Simulation summary

amorphous Si3N4 with surface densities of 4.3 NH2 and 4.3 NH per nm², reaction [C8H17O3P]H* + MoCl5 → [C8H17O3P]MoCl4* + HCl at a full inhibitor layer of octylphosphonic acid (bound by OctPO3H2 + NH2* → PC8H18O3* + NH3; 4.3 per nm²), 1.16 nm² supercell, gas pressure 10 Pa; transition-state theory on optB88-vdW//r2SCAN+rVV10 (remark: not checked against measurements; a chelated product may be lower; from a constrained structure, not a true saddle; its edge-sharing tetrahedra may be unusually reactive; one patch of a glass that a learned potential made; the products lie above the transition state; the slab has a lower form; with estimated vibrations); log10 of the net rate per site in s⁻¹, ignoring competing reactions (250 °C) -19.1; log10 of the net rate per site in s⁻¹, ignoring competing reactions (400 °C) -15.3; log10 of the net rate per site in s⁻¹, ignoring competing reactions (550 °C) -12.9
bare Ru(0001) slab, reaction [C6H6N]* + RuCpEt(CO)2 → [C6H6N]Ru(C5H5)Et(CO)* + CO (RuCpEt(CO)2 = dicarbonyl(cyclopentadienyl)(ethyl)ruthenium) at a full inhibitor layer of aniline (bound by aniline → C6H6N* + ½ H2; 1.9 per nm²), 1.57 nm² supercell, gas pressure 10 Pa; transition-state theory on optB88-vdW//r2SCAN+rVV10 (remark: not checked against measurements; with estimated vibrations); log10 of the net rate per site in s⁻¹, ignoring competing reactions (150 °C) -11.9; log10 of the net rate per site in s⁻¹, ignoring competing reactions (250 °C) -8.8; log10 of the net rate per site in s⁻¹, ignoring competing reactions (350 °C) -7.8